Computed values

V12InAl3 intermetallic (Pmmm) by r2SCAN+SOC => magnetic anisotropy energy density 0.033 MJ/m³, E_MAE 0.0041 meV per magnetic atom
CmCoH6 (R-3m) by r2SCAN+SOC => magnetic anisotropy energy density 2.51 MJ/m³, E_MAE 0.97 meV per magnetic atom
magnesium iron germanide (MgFe6Ge4) (R-3m) by r2SCAN+SOC => magnetic anisotropy energy density 0.14 MJ/m³, E_MAE 0.021 meV per magnetic atom
FeNi3 intermetallic (C2/m) by r2SCAN+SOC => magnetic anisotropy energy density 0.18 MJ/m³, E_MAE 0.012 meV per magnetic atom, magnetocrystalline anisotropy field μ₀H_A 0.33 T, κ (magnetic hardness) 0.35, theoretical (BH)_max 272 kJ/m³ [measured: FeNi3 (Pm-3m): magnetic anisotropy constant = -0.0025 MJ/m³ (slowly cooled, ordered)]